Calculated properties

We ran r²SCAN+rVV10 on the reaction O-H* + TiCp(OMe)3 → O-Ti(C5H5)(OMe)2* + MeOH (first ligand exchange) on α-cristobalite SiO2(101) slab with 4.9 single Si–OH groups per square nanometer of surface (slab area 1.63 nm² per cell) and found that its highest occupied level of the slab relative to the vacuum level before the reaction is -8.31 eV, its energy of the slab's lowest unoccupied state relative to the vacuum level before reaction is -1.60 eV, its change in outward dipole moment per cell from the initial surface to the transition state is 0.78 e Å and its Hirshfeld partial charge of the reacting H at the TS is 0.09 e.
When the etch step (*N)2SiF2 + HF(g) + HF(g) → (*N)SiF3 + *NH + HF(g) (HF breaking the Si-N back bond, with a second HF as the proton's relay; once the site has reacted with 1 HF; the site also has a dative bond to *NH2) on F/NH-terminated β-Si3N4(0001) (6.0 F/nm², 6.0 NH/nm²) (supercell cross-section 1.50 nm²) is calculated with r²SCAN+rVV10 (remark: one edge is a state of the slab's back; other bonds change too), the E_HOMO of the reacted slab (E_vac = 0, any gas product removed) is -6.45 eV and the position of the slab's lowest empty electronic level after the step and loss of any gaseous product (vacuum level set to zero) is -1.86 eV.
When the reaction SiH(NMe2)3 → SiH(NMe2)2* + NMe2* (dissociative adsorption) on bare Si(100)-p(2×2) with buckled dimers (slab area 1.18 nm² per cell) is calculated with r²SCAN+rVV10 (remark: its k-points omit Γ, so the gap may be too wide), the highest occupied level of the slab relative to the vacuum level before the reaction is -5.35 eV and the energy of the slab's lowest unoccupied state relative to the vacuum level before reaction is -4.90 eV.
We ran r²SCAN+rVV10 on the etch step (*Ge)(*Si)(*SiH)Ge(OH) + H2O(g) → (*Ge)(*Si)Ge(OH)2 + *SiH2 (H2O breaking the Ge-Si dimer bond) on (2×1)-reconstructed Si0.5Ge0.5(100) surface with each dimer atom terminated by one hydrogen atom (Ge bound before reaction to one O (1.81 Å), two Si (2.40 and 2.48 Å) and another Ge (2.45 Å), of which the 2.48 Å bond breaks, 1.22 nm² in-plane cell) (remark: its k-points omit Γ, so the gap may be too wide; one random arrangement of the alloy) and found that its highest occupied level of the slab relative to the vacuum level before reaction is -5.05 eV and its slab LUMO energy vs. vacuum before the reaction step is -3.40 eV.
We ran r²SCAN+rVV10 on the etch step (*Ge)(*GeH)GeF2 + HCl(g) → (*GeH)GeClF2 + *GeH (HCl breaking the Ge-Ge back bond; once the site has reacted with 1 HF) on Ge(110) with a monolayer of H (one on each outermost Ge atom) (supercell cross-section 1.36 nm²) (remark: its k-points omit Γ, so the gap may be too wide) and found that its highest occupied level of the slab relative to the vacuum level before reaction is -5.24 eV and its slab LUMO energy vs. vacuum before the reaction step is -3.19 eV.
We ran r²SCAN+rVV10 on the reaction O-H* + Ge2H6 → O-GeH3* + GeH4 (first ligand exchange; GeH3 = germyl) on hydroxylated α-Al2O3(0001), with 15.3 bridging OH per nm² (1.37 nm² cell) and found that its highest occupied level of the slab relative to the vacuum level before the reaction is -5.57 eV, its energy of the slab's lowest unoccupied state relative to the vacuum level before reaction is -0.60 eV, its post-reaction HOMO level of the slab relative to E_vac (any gaseous by-product removed) is -5.64 eV and its slab ε_LUMO referenced to the vacuum level (after the step, any evolved gas removed) is -0.77 eV.
When the etch step COF2(g) → COF (on 1 Ga and 1 O) + F (on 2 Zn), with the surface's O-Ga and In-O formed (COF2 breaking its C-F bond) on unpassivated surface of amorphous InGaZnO4 (supercell cross-section 1.16 nm²) is calculated with r²SCAN+rVV10 (remark: one patch of a glass that a learned potential made), the highest occupied level of the slab relative to the vacuum level before reaction is -7.24 eV, the slab LUMO energy vs. vacuum before the reaction step is -5.32 eV and the outward supercell dipole with surface-bound products minus that of the starting surface is -0.06 e Å.
When the reaction O-H* + (O)2GaMe* → (O)3Ga* + CH4 (later ligand exchange; following O-H* + GaMe3 → O-GaMe2* + CH4 and then O-H* + O-GaMe2* → (O)2GaMe* + CH4; the grafted Ga is bonded to three O of the surface) on hydroxylated m-HfO2(001) (7.6 bridging OH nm⁻²) (slab area 1.06 nm² per cell) is calculated with r²SCAN+rVV10 (remark: may be largely strain), the post-reaction HOMO level of the slab relative to E_vac (any gaseous by-product removed) is -6.80 eV, the slab ε_LUMO referenced to the vacuum level (after the step, any evolved gas removed) is -2.60 eV and the outward dipole of the supercell after the reaction and removal of any gaseous by-product, minus that of the pre-reaction surface is -0.23 e Å.